{"compound": "Cu2Au6Ge", "space_group": "C2/m", "method": "DFT-r2SCAN", "mean interband ε2 from 800 to 2500 nm": 59}